Simulation summary

According to r2SCAN meta-GGA, hexagonal Ge3 In4 Ni7 (P6/m) has a mass per unit volume of 8.17 g/cm^3, an energy relative to the most stable decomposition products of 79 meV per atom, a cohesive energy of 4.01 eV per atom and a DOS at the Fermi level of 0.52 per eV per atom.